Mg6NO14W3 (space group Cm), close pair | r²SCAN (remark: doubtful: two programs disagree under PBEsol) | pair binding energy (negative = bound) -2.309 eV
CoHf6N2Zn5 (space group Cm), close pair | GGA-PBEsol | pair binding energy (negative = bound) 0.018 eV